DFT results

a Ge monovacancy in the vicinity of the Si0.75Ge0.25(001)/SiO2 interface with Si0.75Ge0.25 epitaxially strained to Si (6.3 Å from interface 1 on the Si0.75Ge0.25 side, at a site with 1 Ge and 3 Si nearest neighbours) was studied in HSE (remark: one site in one model; a nearby site is lower; a lower state of another sort isn't counted; not converged with the cell's size; this method missed its lab check; includes rebonding), where its vertical level above valence band of Si0.75Ge0.25 (charge -1 to -2) equals 1.09 eV, its relaxation energy after the vertical transition (charge -1 to -2) equals 0.34 eV, its vertical level above valence band of Si0.75Ge0.25 (charge -2 to -1) equals 0.51 eV, its relaxation energy after the vertical transition (charge -2 to -1) equals 0.24 eV and its mass-weighted displacement ΔQ between the charge states (-1/-2) equals 3.4 amu^½ Å.
Within HSE, interstitial H near the interface of fully strained Si0.75Ge0.25 on Si(001) (4.1 Å from interface 1 toward the Si0.75Ge0.25 bulk, bonded to 1 Ge and 1 Si when q = +1, to 1 Si when q = -1) (remark: one site in one model; a metastable level; this method missed its lab check; includes rebonding) is found to have a vertical level above valence band of Si0.75Ge0.25 (charge -1 to 0) of 0.06 eV, a relaxation energy after the vertical transition (charge -1 to 0) of 0.20 eV and a mass-weighted displacement ΔQ between the charge states (0/-1) of 6.3 amu^½ Å.